r2SCAN+SOC run on Sc2In3GaN6 in #12, (100) slab, 9.6 Å film (remark: doubtful) finished: electron work function = 4.2 eV
GGA-PBEsol run on ZrBi in #129, (001) slab, 18.8 Å film finished: electron work function = 4.5 eV
GGA-PBEsol run on SrCuBi in #160, (11-20) slab, 4.6 Å film finished: electron work function = 2.6 eV
r2SCAN+SOC run on La4ZnAl2 in #166, (10-11) slab, 13.4 Å film finished: electron work function = 3.0 eV
r²SCAN run on Sr3Ca4Zn in #123, (110) slab, 11.0 Å film finished: electron work function = 2.7 eV
HSEsol+SOC run on Sc6RuP2 in #189, (10-10) slab, 6.2 Å film finished: electron work function = 2.9 eV
LDA run on TiRhGe in #194, (11-20) slab, 8.6 Å film finished: electron work function = 4.7 eV
r2SCAN+D3(BJ)-ATM run on Sc2InN in Cmcm, (001) surface, 9.0 Å film finished: electron work function = 3.4 eV
r²SCAN run on PdAuIn2 in #164, (10-10) slab, 7.3 Å film finished: electron work function = 3.9 eV
r²SCAN run on Cs2Pt3Te4 in #69, (110) slab, 6.0 Å film finished: electron work function = 3.2 eV
r²SCAN run on Cu4MnSe4 in I-42m, (001) surface, 22.2 Å film finished: electron work function = 4.6 eV
optB86b-vdW run on CaHf2Ir2 in #139, (100) slab, 4.4 Å film finished: electron work function = 3.5 eV